Computed values

1. S-site-doped 2H-MoS2 (P63/mmc) with an atomic ratio Br/(S + Br) of 2.08% (7.7×10²⁰ cm⁻³), bulk layered crystal, periodic array of neutral dopants, at the undoped r2SCAN+rVV10 lattice, site symmetry 3m: r2SCAN+rVV10 (remark: not checked against measurements; another form is close in energy, and other methods may prefer it) relative change in lattice parameter perpendicular to c at zero stress 0.115 %, Δa/a per unit doping concentration 2.12 Å^3, computed lattice-strain contribution to the doping-induced band gap change 0.012 eV